compound	symmetry	theory	result
Ti₃In₅	Pmmm, orthorhombic	AM05	calculated band gap 0.00 eV
ZrNb2WS8	P3m1	optPBE-vdW	formation energy -1.18 eV/atom